Simulation summary

Within rev-vdW-DF2, the surface reaction (CH₃)₂NNH₂(ads) → N(CH₃)₂(ads) + NH₂(ads) on PF₃-covered Ru(0001) (2.9 PF₃ per nm²) (1.02 nm² cell) is found to have a N-N distance in the transition state (breaking bond) of 2.01 Å, a magnitude of the transition state's imaginary frequency (rigid slab) of 285 cm-1, a net Bader charge on the adsorbate in the transition state of -0.04 e and a zero-point correction to the forward barrier of -0.12 eV.